First-principles data

crystal & symmetry & system & functional & remark & result \\
\hline
(110)-oriented Sr4Mg3Zn2 surface & No. 12 & 8.5 Å slab & hybrid DFT (HSE06) & - & work function 2.60 eV \\
SnGeSSe & No. 59 & - & DFT (PBEsol) & - & theoretical band gap 0.00 eV \\
Zr2TiIr2In3 & Amm2 & (010) surface, 6.4 Å film & DFT-LDA & - & work function 3.91 eV \\
rock-salt lead selenide & No. 225 & Pt replacing Pb, 1/16 substitution & DFT (r2SCAN) & - & lattice constant a 6.128 Å; change in volume per atom -2.606 % \\
CdNb2O6 & P-31m & - & MACE-MPA-0 (machine-learned potential) & - & volume 13.5 Å³ per atom \\
Nb2WCN2 & No. 187 & - & DFT (PBEsol) & without LO-TO splitting & top optical phonon 692 cm⁻¹ \\
LiBeN & P21/c & (001) surface, 9.4 Å film & DFT (r2SCAN) & - & ionization potential 5.08 eV \\
La2Cu3AuAs4 & P-4m2 & neutral La vacancy, 40-atom cell & hybrid DFT (HSE06) & - & density of states within about 0.4 eV of the Fermi level 0.192 states/eV per atom \\